Formula & Symmetry & Method & Plasma frequency [eV] & Rms Fermi velocity [×10⁵ m/s] & Resistivity times mean free path [×10⁻¹⁶ Ω m²] & Lowest plasma frequency [eV] & Highest plasma frequency [eV] & Resistivity times mean free path along best axis [×10⁻¹⁶ Ω m²] \\
\hline
Sn5Te7 & #12 & r²SCAN+rVV10 & 1.66 & 3.05 & 61.9 & 0.97 & 2.27 & 36.7 \\
Ni5Pt4Ru & #123 & DFT (r2SCAN) & 5.59 & 4.10 & 7.46 & 4.24 & 6.16 & 6.11 \\
Ga2V6Zn & #2 & DFT (r2SCAN) & 2.05 & 2.06 & 25.6 & 1.58 & 2.42 & 18.9 \\
La2Zn3 & #63 & DFT (r2SCAN) & 3.01 & 3.05 & 17.7 & 2.19 & 3.68 & 12.1 \\